Computed values

| crystal | symmetry | method | exfoliation energy [meV/Å²] | exfoliation energy [meV/atom] | layer ionisation energy [eV] |
|---|---|---|---|---|---|
| Au2SiS3 | Pnnm | r2SCAN+rVV10 | 18.1 | 70 | 5.72 |